DFT results

OH-terminated α-cristobalite SiO₂(101) with 4.9 OH nm⁻² as single silanols, reaction O-ZnMe* + NH3 → O-Zn(NH2)* + CH4 (co-reactant's ligand exchange; following O-H* + ZnMe2 → O-ZnMe* + CH4; the grafted Zn is bonded to one O of the surface), 1.63 nm² supercell
functional: transition-state theory on rev-vdW-DF2//r2SCAN+rVV10
remark: r2SCAN+rVV10 missed its lab check on barriers
log10(k/s⁻¹) from the adsorbed state at 300 °C: 4.1
log10(k/s⁻¹) from the adsorbed state at 400 °C: 5.3